When oxygen on Pt(111), after 3 L of O2 at 350 K is calculated with kinetic Monte Carlo on r2SCAN (our DFT code), the oxygen coverage is 0.06 ML.

We ran kinetic Monte Carlo on BEEF-vdW (VASP) on oxygen on the (0001) face of ruthenium after a 1000-langmuir dose of O2 at 700 K and found that its oxygen coverage is 0.82 ML.